DFT results

HSE06 on r2SCAN+rVV10 geometries gives the 180° domain wall on (010) in polar orthorhombic (Pca21) HfO2 (with the tetragonal pattern reversed and the polar layers in register, which is locally Pbca, strained across the polar axis by -3% along a and 0% along b) (remark: not checked against measurements) a theoretical band gap (of a single domain, on the supercell's k-mesh) of 6.07 eV, a theoretical band gap (with the walls, on the supercell's k-mesh) of 5.99 eV, a valence band edge relative to a single domain's of -0.02 eV and a conduction band edge relative to a single domain's of -0.10 eV.

rev-vdW-DF2 gives adsorbed Al(C2H5)2(acac) on the mixed Al/Sc-terminated Al3Sc(111) surface (acac: acetylacetonate) (remark: this method missed its lab check) an adsorption energy (negative if bound) of -1.48 eV and a formation energy (against Al(s), CH4(g), H2O(g) and H2(g)) of 4.76 eV.

r2SCAN+rVV10 predicts that the reaction O-[C4H12NSi]* + MoCp2H2 → O-MoH(C5H5)2* + [C4H12NSi]H (MoCp2H2 = bis(cyclopentadienyl)dihydridomolybdenum) at a full inhibitor layer of bis(dimethylamino)dimethylsilane (bound by SiMe2(NMe2)2 + H* → SiC4H12N* + C2H7N; 1.8 per nm²), less one molecule per cell, on amorphous Al2O3 with 7.2 OH per nm² (1.11 nm² cell) (remark: not checked against measurements; one patch of a glass that a learned potential made; the slab has a lower form) has a reaction energy (from the separated reactants to the adsorbed products) of 1.51 eV and a reaction energy (from the separated reactants to the separated products) of 1.85 eV.

CCSD(T)//ωB97X-D3(BJ) predicts that the silyl-transfer reaction HfI4 + SiH4 → Hf(SiH3)I3 + HI in the gas phase (remark: not checked against measurements) has a reaction enthalpy at 298 K of 191.7 kJ/mol.

r2SCAN+rVV10//rev-vdW-DF2 predicts that scission of chemisorbed SiClF into adsorbed SiCl and adsorbed F on CsCl-type RuSi(110) with Ru/Si termination (remark: not checked against measurements) has a reaction energy (each species adsorbed separately) of 0.76 eV.

CCSD(T)//ωB97X-D3(BJ) predicts that the appearance of Br⁺ from gaseous SeO2Br2 under electron impact (co-products: SeO2Br + 2 e⁻) (remark: not checked against measurements) has a thermochemical threshold energy at 0 K of 13.16 eV.

CCSD(T)//ωB97X-D3(BJ) gives gaseous CrS2 (name: chromium disulfide) (remark: not checked against measurements) a vertical ionization energy of 8.65 eV, an adiabatic ionization energy (the cation is rearranged) of 6.91 eV, an adiabatic electron affinity of 3.44 eV and an anion vertical detachment energy of 3.93 eV.

r2SCAN+rVV10 predicts that the reconstructed clean β-Ga2O3(010) surface after adsorption of 2.9 HF molecules per nm² (1.37 nm² cell) (remark: a rebuilt layer, which a real surface needn't reach) has a highest occupied level of the slab's upper half (relative to vacuum) of -7.11 eV and a lowest unoccupied level of the slab's upper half (relative to vacuum) of -4.11 eV.

optB88-vdW//rev-vdW-DF2 gives adsorbed SiH4 on Ru(10-11) (remark: the same calculation in rev-vdW-DF2 missed its lab check; some starts fell apart, so it may be short-lived) an adsorption energy (negative if bound) of -2.09 eV.

B2GP-PLYP-D3(BJ)//ωB97X-D3(BJ) predicts that the gas-phase dissociative electron attachment e⁻ + Si(CH2Ph)Cl3 → SiCl3⁻ + CH2Ph (remark: not checked against measurements; spin-contaminated) has a thermochemical threshold energy at 0 K of 0.74 eV.

r2SCAN with semicore states predicts that a Zn atom (bonded to 4 O at 1.96 to 2.08 Å) in InGaZnO4 in a low-density amorphous state at 5.24 g/cm³ (defect-free, quenched sample 8) (remark: such values missed their lab check; a learned potential made the glass) has a quadrupole coupling C_Q of ⁶⁷Zn of 24.4 MHz.

rev-vdW-DF2 predicts that the reaction CH3CHCH(a) → CH2CHCH(a) + H(a) on PtSi(011), Si termination, b < a < c axis convention (remark: this method missed its lab check) has an activation barrier from the adsorbed reactant of 0.83 eV.